Simulation summary

C on Si's site near the interface of nitrided SiO2 on 4H-SiC(11-20), 0.9 Å into the 4H-SiC from interface 1 | HISS (remark: one site in one model; shallow levels aren't counted) | most stable defect charge state at the valence-band edge of 4H-SiC 1 e | lowest-formation-energy charge state at the 4H-SiC conduction band minimum -1 e
4H-SiC in P63mc, vacancy of Si next to interstitial O, on the quasi-cubic site of Si, net spin 1 μB at charge -1 and 0 μB at charge -2, in a metastable form at charge -1 | HISS (remark: the same atoms are lower as another defect; such values missed their lab check) | energy released on relaxing charge state -1 from the equilibrium geometry of charge state -2 to its own 0.51 eV | Huang–Rhys factor for lattice relaxation after the charge-state change -2 → -1, evaluated in charge state -1 6.7 | ħΩ (charge -1, -1/-2 configuration coordinate) 70 meV | energy released on relaxing charge state -2 from the equilibrium geometry of charge state -1 to its own 0.48 eV | Huang–Rhys factor for lattice relaxation after the charge-state change -1 → -2, evaluated in charge state -2 6.4 | ħΩ (charge -2, -1/-2 configuration coordinate) 69 meV
fluorinated rutile SnO2(110) surface with F coverage of 9.3 nm⁻², reaction Sn* + 4 F* + Ga(NMe2)3(g) → Sn vacancy + SnF3(NMe2)(g) + GaF(NMe2)2(g) at a top Sn atom (originally bonded to 5 O and 1 F), 1.29 nm² cell | rev-vdW-DF2//r2SCAN+rVV10 (remark: r2SCAN+rVV10 missed its lab check on which materials etch; sensitive to the slab's thickness) | overall reaction energy per atom removed 4.25 eV
HfO2/Si(001), O atom (bonded to 3 Hf at 2.02 to 2.07 Å; 3.2 Å from the defect's centre; 3.6 Å into the amorphous HfO2 from the interface) at a Si dangling bond (backed by two Si and one O) with added NH2 (charge 0; 0.4 Å into the amorphous HfO2 from the interface) in a stack | HSE06 ΔSCF (remark: atoms' shifts narrowly missed their lab check; one small model of the interface) | ΔBE(O 1s) vs. the interior mean of defect-free amorphous HfO2 -0.46 eV
ruthenium in Fm-3m, in shear on (111) along [-1-12], other stresses relaxed | DFT-r2SCAN (remark: past the first instability in r2SCAN) | strain energy at 28% shear strain 487.2 meV atom⁻¹
alpha-Al2O3 in R-3c, Hf on Al's site next to Mg on Al's site, charge +1, spin 1/2, about C1 symmetry, nucleus: Al with 6 O at 1.85 to 1.95 Å, 3.28 Å from the atom with the most spin | DFT-HSE06 | Voronoi spin population of the atom -0.001 electrons | atomic s spin population ρ_s (PAW sphere) -0.001 electrons | spin-up minus spin-down p occupation in the atom's PAW sphere -0.001 electrons
HfF4 (100), ligand transfer F* + SiI4 → I* + SiFI3, which hands I to a top Hf atom (originally bonded to 6 F), 1.52 nm² cell | HSE06-D3(BJ)//r2SCAN+rVV10 (remark: r2SCAN+rVV10 missed its lab check on barriers; the product has a lower form) | overall barrier including desorption (largest rise from any state to a later one) 1.03 eV
NaCl-type GaN with Cr substituting 8.33% of the cations, stress-free, one quasi-random Ga44Cr4N48 cell | DFT-PBEsol (remark: not checked against measurements; an electronic state is unsure) | lattice parameter a 4.215 Å
hydroxylated monoclinic HfO2(-111), with 2.3 terminal OH and 2.3 bridging OH per nm², band of the bend of OH bonded to two Hf (mixed with the Hf-O stretch of OH bonded to Hf; the 5th highest in wavenumber of 7 such; one mode per cell) at the reacting site before the step O-H* + O-Hf(OH)3* → (O)2Hf(OH)2* + H2O (earlier: HfCl4 binds at O-H and loses Cl as HCl, then H2O replaces the grafted group's Cl with OH, releasing HCl (three times)), 1.3 nm² cell | r2SCAN+rVV10 | share of the assigned vibration in the band 77 %
perovskite BaTiO3 with 1 Y for Ba and 1 Al for Ti in 8 formula units, one quasi-random cell, stress-free, space group Cm | r2SCAN+rVV10 (remark: not checked against measurements) | average distance from Al to its bonded neighbors 1.974 Å | shortest nearest-neighbour bond length at Al sites 1.956 Å | Al effective coordination number 5.9 | maximum aluminum offset with respect to its site in the ideal structure 0.09 Å | maximum oxygen offset with respect to its site in the ideal structure 0.16 Å
AlSb in F-43m, Ir on Al's site | r2SCAN+rVV10 with HSE06 band edges | zero-phonon line for hole capture in charge state -1 1.04 eV | Franck-Condon shift d_FC for capture of a hole by a center of charge -1 0.12 eV | mean phonon energy E_ph for capture of a hole by the -1 charge state 27 meV | Huang–Rhys factor (lower bound) for hole capture in the -1 charge state 4.4 | classical barrier ΔE_b for non-radiative hole capture in the -1 charge state 1.85 eV | full width at half maximum of the emission band at 300 K for hole capture at charge -1 0.19 eV
rutile germanium dioxide in P4_2/mnm, substitutional W impurity at the Ge site (W_Ge), charge +1, 1 unpaired electron, no free-carrier scattering, 1e20 defects/cm³, 300 K, relaxation-time approximation | HSE06 (partly with r2SCAN force constants) + T-matrix and Boltzmann transport (remark: the same calculation in r2SCAN missed its lab check on dopants that give free carriers; the defect's scattering is probably a little low; leaves out scattering by the defect's spin or reorientation) | frequency below which phonons carry 50% of the heat 3.9 THz | phonon mean-free-path threshold below which 50% of heat conduction occurs 50 nm